DFT results

Crystal, Case, Method, Remark, Result
Hf in place of one Ti atom 5.1 Å below the Si/Ti-terminated TiSi(210) surface, axes b < c < a, r2SCAN+rVV10 on rescaled rev-vdW-DF2 geometries, the same calculation in rev-vdW-DF2 missed its lab check on pure metals, "substitution energy (Hf taken from solid Hf, Ti returned to solid Ti) 0.08 eV"
substitutional Zn at a site 4.5 Å below the Ti(0001) surface, -, r2SCAN+rVV10 on rescaled rev-vdW-DF2 geometries, "the same calculation in rev-vdW-DF2 missed its lab check on pure metals; magnetic, but relaxed without spin", "substitution energy (Zn taken from solid Zn, Ti returned to solid Ti) -0.40 eV"